Crystal, Symmetry, Theory, Remark, Enthalpy of formation [eV per atom]
MgMn₆Sn₅Ge, #183, LDA, doubtful: it includes the strain energy of another functional's geometry, 0.21
Sc2InAlO6, Cm, WC, doubtful: it includes the strain energy of another functional's geometry, -2.88
Cu₃Ir, #221, PET-OMat-S (machine-learned potential), -, 0.11
Ga3AlB2P6, Cm, PET-OMAD-S (machine-learned potential), -, -0.28
Re₃S₄Cl, #2, PET-MAD-S 1.6+D3(BJ) (machine-learned potential), -, -0.77
InBiSc₂Te₆, #6, r²SCAN+rVV10, doubtful: it includes the strain energy of another functional's geometry, -0.84
Ca₃Au₃PSb₂, #174, WC, doubtful: it includes the strain energy of another functional's geometry, -0.81
CaPbB₄C₄, #97, MACE-MPA-0 (machine-learned potential), -, 0.00